1. aqueous conversion of [NbO(C6H5O2)(OH)2(H2O)] (distorted octahedral, singlet, ligand bound by 1 phenolic O and 1 phenolic OH, protonated at coordinated phenolic O) to [Nb(C6H4O2)(OH)3(H2O)] (octahedral, singlet, ligand bound by 2 phenolic O), balanced by liquid water; ligand, in any protonation state: catecholate: LC-ωPBE-D3(BJ)/SMD//B3LYP-D4 with no outer waters (remark: not checked against measurements) standard Gibbs energy change at 25 °C -5.6 kJ/mol
2. OH-terminated α-cristobalite SiO₂(101), 4.9 single SiOH/nm², reaction O-SiMe2(NMe2)* + H2 → O-SiHMe2* + HNMe2 (co-reactant's ligand exchange; following O-H* + SiMe2(NMe2)2 → O-SiMe2(NMe2)* + HNMe2; the grafted Si is bonded to one O of the surface), surface cell area 1.63 nm²: transition-state theory on ωB97M-V//r2SCAN+rVV10 with a CCSD(T) cluster correction (remark: r2SCAN+rVV10 missed its lab check on barriers) log10 of the rate of crossing the barrier in s⁻¹ (from the gas at 1 Torr, per free site, 100 °C) -26.0, log10 of the rate of crossing the barrier in s⁻¹ (from the gas at 1 Torr, per free site, 200 °C) -19.8, log10 of the rate of crossing the barrier in s⁻¹ (from the gas at 1 Torr, per free site, 300 °C) -15.7, log10 of the rate of crossing the barrier in s⁻¹ (from the gas at 1 Torr, per free site, 400 °C) -12.8
3. Si(nPr)Cl3 adsorbed on bare Cu2O(111), coverage 0.81 per nm², reacted: split into SiC3H7Cl2 (on Cu and O) and Cl (on Cu), 1 Si-Cl bond opened: r2SCAN+rVV10 (remark: not checked against measurements; other products may be lower) reactive adsorption energy from the gas (negative if exothermic) -2.68 eV
4. aqueous cleavage of the Si-O bond of Si(OSi(OH)3)2F-OSi(OH)3 (a cluster model of SiO2) by water (helped by H3PO4), 3 added explicit waters, c(etchant) = 1 mol/L, along the associative path: r2SCAN-D4/SMD//B3LYP-D4 (remark: this method missed its lab check) Gibbs energy barrier at 25 °C (largest rise from the reactants or any minimum reached first) 61.2 kJ/mol, log10 of the Eyring rate per bond in s⁻¹ (25 °C, 1 mol/L of etchant) 2.1
5. anatase-type TiO₂–HfO₂ superlattice with (001) stacking, 1 and 1 cation planes in turn, stress-free, space group C2, the ideal anatase cell's axes a ≤ b: LDA (remark: not checked against measurements; the cell is polar, so this may be a frozen ferroelectric's response) ionic polarization from formal charges 8.7 μC/cm²
6. gas-phase dissociative ionization e⁻ + SnCl3(dmae) → SnCl2(dmae)⁺ + Cl + 2 e⁻, dmae: 2-dimethylaminoethoxo: ωB97M-V//ωB97X-D3(BJ) (remark: not checked against measurements) thermochemical threshold energy at 0 K 10.10 eV
7. A-type lanthana, Agᵢ defect, most stable configuration on the diffusion path: HSE06 (remark: not checked against measurements) relaxation volume (charge +1, Fermi level at the valence band top) 12.6 Å³, relaxation volume (charge +1, Fermi level at the conduction band bottom) 13.5 Å³
8. amorphous Si2N2O with 1.7 NH2, 3.4 OH and 3.4 NH per nm², etch step (*NH)2(*O)Si(OH) + HF(g) + H2O(g) → (*NH)(*O)SiF(OH) + *NH2 + H2O(g) (HF breaking the Si-N back bond, with H2O as the proton's relay), at the Si that starts bonded to O at 1.62, O at 1.66, N at 1.70 and N at 1.73 Å, whose 1.73 Å bond breaks, 1.18 nm² cell: RPBE//r2SCAN+rVV10 (remark: r2SCAN+rVV10 missed its lab check on barriers; its edge-sharing tetrahedra may be unusually reactive; one patch of a glass that a learned potential made; one site of one small amorphous model; the surface is metastable, as it has a lower form) activation barrier (from the adsorbed state) 1.47 eV, transition-state energy (relative to the separated reactants) 0.78 eV, reverse barrier (from the adsorbed products) 1.62 eV
9. amorphous Al₂O₃ (7.2 OH/nm²), etch step *Al + *OH + HF(g) + HF(g) → *Al-F + HF(g) + H2O(g) (HF turning OH into H2O, with a second HF as the proton's relay), surface unit cell of 1.11 nm²: rev-vdW-DF2//r2SCAN+rVV10 (remark: not checked against measurements; one patch of a glass that a learned potential made; other bonds change too; the surface is metastable, as it has a lower form) co-adsorption energy of both molecules before reaction (negative if bound) -1.57 eV
10. MgO (space group Fm-3m), Cd on Mg's site, in its lowest form at each charge: HSE06 (remark: the supercell may bias an open shell's anisotropy; not checked against measurements) change in formation energy at a hydrostatic volume change of -1.5% (charge +1, Fermi level at the valence band top) 134 meV, change in formation energy at a hydrostatic volume change of +1.5% (charge +1, Fermi level at the valence band top) -129 meV, change in formation energy at -2% biaxial strain in the (001) plane in the most favourable orientation (charge +1, Fermi level at the valence band top) 225 meV, change in formation energy at +2% biaxial strain in the (001) plane in the most favourable orientation (charge +1, Fermi level at the valence band top) -238 meV, change in formation energy at -1% strain under uniaxial stress along [110] in the most favourable orientation (charge +1, Fermi level at the valence band top) 70 meV, change in formation energy at +1% strain under uniaxial stress along [110] in the most favourable orientation (charge +1, Fermi level at the valence band top) -22 meV
11. silicon vacancy close to the Si(001)/Si₄O₅N₂ interface, 8.9 Å into Si from interface 2, 4-fold Si-coordinated site: r2SCAN (remark: one site in one model; shallow levels aren't counted; a nearby site is lower; a lower state of another sort isn't counted; a broken-symmetry spin state) stable charge with the Fermi level at the VBM of Si 0.00 e, stable charge with the Fermi level at the CBM of Si -1 e
12. amorphous 1:3:2 indium-gallium-zinc oxide, Ga atom (bonded to 5 O; 3.33 Å from the defect) at interstitial H (charge -1; as H on metal; nearest metals Ga at 1.6 Å, Zn at 1.8 Å, Ga at 3.0 Å, Ga at 3.3 Å and Zn at 3.4 Å): r2SCAN (remark: not checked against measurements; a learned potential made the glass; usually not the lowest form at this charge; without the cell's charged background, about 0.2 eV higher per unit of positive charge; with the core hole its sign may differ) initial-state Ga 1s binding-energy shift (relative to its element's mean in the defect-free film) -0.10 eV, initial-state Ga 1s binding-energy shift (relative to the same atom without the defect) -0.11 eV
13. reaction FeF₂(CO)₄⁺(g) → FeF(CO)₄⁺(g) + F(g): ωB97M-V//ωB97X-D3(BJ) (remark: not checked against measurements; a ground state's spin is unsure) dissociation energy at 0 K 2.59 eV
14. 4H-silicon carbide, (Si_C–Hᵢ) defect complex, 4H polytype, charge 0, spin 1/2, on the hexagonal site of C, about Cs symmetry, nucleus: Si with 1 H at 1.66 Å and 4 Si at 2.15 to 2.19 Å, part of the defect, 1.66 Å from the atom with the most spin: HSE06 (remark: this charge is never the stable one; the isotropic part lacks core polarization) principal ²⁹Si hyperfine value (smallest in size) -18.1 MHz, principal ²⁹Si hyperfine value (middle in size) -23.4 MHz, principal ²⁹Si hyperfine value (largest in size) -53.6 MHz
15. the gas-phase dissociative electron attachment e⁻ + CoClBr2 → CoBr2⁻ + Cl: PBE0-D3(BJ)//ωB97X-D3(BJ) (remark: not checked against measurements) thermochemical threshold energy at 0 K -0.54 eV
16. tin-doped HfO₂ in the non-polar orthorhombic Pbcn structure, with Sn on 3.12% of cation sites and uncompensated V_O on 3.12% of O sites, cell and ions relaxed to zero stress, single Hf₃₁SnO₆₂ SQS cell: PBEsol (remark: not checked against measurements) shortest edge of the pseudocubic cell 4.910 Å, middle edge of the pseudocubic cell 5.192 Å, longest edge of the pseudocubic cell 5.702 Å
17. Al₃Nb (niobium trialuminide) (space group I4/mmm), random distribution of Nb on the Al sublattice, D0₂₂ structure, 12.0 defects per 100 lattice sites, i.e. 16% of the Al sublattice: r2SCAN on PBEsol geometries rough share of the projected density of states at the Fermi level (on Al) 9 %, rough share of the projected density of states at the Fermi level (on Nb) 91 %
18. bare InP(110), Cl atom (bonded to P of the surface) of reacted Cl2 (split into Cl (on In) and Cl (on P)), coverage 0.68 per nm²: r2SCAN on r2SCAN+rVV10 geometries (remark: other products may be lower) Bader charge of Cl (ground state) -0.57 e, Bader charge of Cl (with the core hole, counting its charge) 0.05 e, adsorbate's gain of Bader electrons with the core hole (which overstates the charge transfer) 0.35
19. gaseous WSF2, name: difluorosulfidotungsten: B2GP-PLYP-D3(BJ)//ωB97X-D3(BJ) electronic energy of the triplet relative to the singlet 0.36 eV
20. NiSi (space group Pnma), dissolved Al, rich limits set by the pure elements or spontaneous vacancies, ignoring other compounds: optB86b-vdW on r2SCAN geometries (remark: not checked against measurements) equilibrium activation energy of diffusion as an interstitial, from its most stable site (Ni-rich) 4.81 eV, equilibrium activation energy of diffusion as an interstitial, from its most stable site (Si-rich) 3.82 eV
21. gaseous SiF3(hmds), hmds: bis(trimethylsilyl)amido: PBE0-D3(BJ) dipole moment 3.07 D, HOMO energy -7.69 eV, theoretical HOMO-LUMO gap 7.30 eV, zero-point energy 630.1 kJ/mol, standard entropy at 298 K 599 J/(mol K), harmonic wavenumber of the strongest infrared band 1049 cm-1
22. gas-phase reaction ZrCl3(OEt) → ZrHCl3 + MeCHO: PBE0-D3(BJ) magnitude of the transition state's imaginary frequency 104 cm-1, C-H distance in the transition state (breaking bond) 2.359 Å, Zr-O distance in the transition state (breaking bond) 2.246 Å, Zr-H distance in the transition state (forming bond) 1.864 Å
23. amorphous In-Ga-Zn oxide (In:Ga:Zn = 1:3:6), O atom (bonded to 1 Ga and 2 Zn; 2.93 Å from the defect) at an O vacancy holding two H (charge +2; as one H on metal and a hydroxyl; the missing O was bonded to 1 In, 1 Ga and 2 Zn; nearest metals Ga at 1.9 Å, Zn at 2.0 Å, Zn at 2.2 Å, In at 3.1 Å and Ga at 3.5 Å): r2SCAN (remark: not checked against measurements; a learned potential made the glass; without the cell's charged background, about 0.2 eV higher per unit of positive charge; with the core hole its sign may differ) initial-state O 1s binding-energy shift (relative to its element's mean in the defect-free film) -0.33 eV, initial-state O 1s binding-energy shift (relative to the same atom without the defect) 0.03 eV
24. 5-layer stack of MoS2 in AbA BcB CaC AbA BaB stacking, site order: bottom to top, uppercase = anion: HSE06 on r2SCAN+rVV10 geometries (remark: not checked against measurements) mean electrostatic potential at layer 2's atoms minus layer 1's (from the bottom) -43.4 mV, mean electrostatic potential at layer 3's atoms minus layer 2's (from the bottom) -51.7 mV, mean electrostatic potential at layer 4's atoms minus layer 3's (from the bottom) -52.2 mV, mean electrostatic potential at layer 5's atoms minus layer 4's (from the bottom) -7.5 mV